First-principles data

In0.5Ga0.5As(110) surface carrying 1.4 adsorbed chlorine atoms per nm², with no adsorbates beforehand, surface area of 1.46 nm² per cell by r2SCAN+rVV10 (remark: a rebuilt layer, which a real surface needn't reach; the alloy is an ordered stand-in) -> mean q_Bader(Cl) for added Cl bonded to 1 Ga and 1 In -0.67 e, Cl–Ga bond length averaged over added Cl with 1 Ga and 1 In neighbours 2.378 Å, avg. Cl–In bond length, added Cl coordinated by 1 Ga and 1 In atoms 2.756 Å